{"compound": "cubic Na₃O₃Sb", "space_group": "#217", "system": "O-site N, substituted fraction x = 1/12", "method": "MACE-MPA-0+D3(BJ) (machine-learned potential)", "substitution energy [eV]": 4.94}